When the (010) surface of CoMnV4O12 (P1) (ending in O (out of VO) over V (out of VO) and O, from the bulk band edges) is calculated with HSE, the ionization energy is 8.26 eV. We ran r²SCAN on rhombohedral V3Mo3Sb2 (R32) and found that its formation energy is -0.16 eV per atom. When the neutral lanthanum vacancy (V(La)) in monoclinic LaTa3O9 (P21/m) (La-rich) is calculated with r²SCAN, the unrelaxed formation energy is 16.35 eV and the change of net moment is 1 μB. We ran r²SCAN with HSE06 band edges on the platinum vacancy (V(Pt)) in rhombohedral Sr3MgPtO6 (R-3c) and found that its emission width at 300 K (electron capture at charge -3) is 0.57 eV. When oxygen-site boron (B(O)) in cubic Dy2O3 is calculated with r²SCAN with HSE06 band edges (remark: further charges may be stable), the zero phonon line (hole capture at charge +2) is 3.46 eV, the relaxation energy (hole capture at charge +2) is 0.92 eV, the mean phonon energy (hole capture at charge +2) is 50 meV, the lower bound on the Huang Rhys factor (hole capture at charge +2) is 18.3, the classical barrier to nonradiative capture (hole capture at charge +2) is 1.76 eV and the emission peak if radiative (hole capture at charge +2) is 2.54 eV. We ran r²SCAN with HSE06 band edges on barium-site potassium (K(Ba)) in triclinic Ba(PF6)F (P-1) (remark: further charges may be stable) and found that its emission width at 300 K (electron capture at charge 0) is 1.01 eV. We ran r²SCAN+rVV10 on the monoclinic Ba3Cu2As4 (001) surface (C2/m) (terminated by As over Ba) and found that its work function is 3.53 eV. When the monoclinic InVF4 (100) surface (C2/c) (terminated by a half-occupied layer of In over F, from the bulk band edges) is calculated with HSE, the electron affinity is 3.00 eV.